La5Se4S4 (I-4) by r²SCAN+rVV10 (remark: the magnetic order is undecided) => largest atomic magnetic moment 0.17 μB, spontaneous magnetization 0.03 T, magnitude of the spin polarisation of the Fermi-level density of states 100 %, energetic preference for ferromagnetism over the lowest-lying alternative ordering 1 meV per magnetic atom
tetragonal ScZr₂Te₂ (I4/mmm) by r²SCAN+rVV10 (remark: the magnetic order is undecided) => largest atomic magnetic moment 0.16 μB, spontaneous magnetization 0.05 T, magnitude of the spin polarisation of the Fermi-level density of states 32 %, energetic preference for ferromagnetism over the lowest-lying alternative ordering 1.1 meV per magnetic atom